Simulation summary

| Crystal | Space group | Case | Functional | Remark | Result |
|---|---|---|---|---|---|
| alpha-tin monosulfide | - | sulfur vacancy defect | HSE06 | further charges may be stable | (2+/0) defect level above the top of the valence band 0.53 eV; (2+/0) defect level below the bottom of the conduction band 0.65 eV; (0/2-) defect level above the top of the valence band 1.14 eV; (0/2-) defect level below the bottom of the conduction band 0.04 eV |
| Ca2TiSnSi2O10 | P-1, #2 | silicon vacancy defect | r²SCAN with HSE06 band edges | further charges may be stable | (4+/3+) defect level above the top of the valence band 0.39 eV; (4+/3+) defect level below the bottom of the conduction band 4.66 eV |